First-principles data

LuAu3 (space group Pmmn) by r²SCAN => shear modulus 35 GPa, Young's modulus 95 GPa
Mn2Ni2SbAs (space group I-42d) by r²SCAN => computed band gap 0.00 eV